Y3TaO7 (Cmmm, No. 65) by vdW-DF-cx -> calculated electronic band gap 3.3 eV
wurtzite InN (P63mc), at 3 GPa by PBE+D3 -> calculated electronic band gap 0.0 eV; vs observed: InN (wurtzite, P63mc) at ambient pressure: band gap 0.7 eV (298 K, approximate)